First-principles data

| compound | space group | functional | computed band gap [eV] | experiment |
|---|---|---|---|---|
| CuGa$_3$Se$_5$ | No. 21 | HSE06 hybrid DFT | 0.61 | CuGa3Se5 (phase not stated): band gap = 1.82 eV |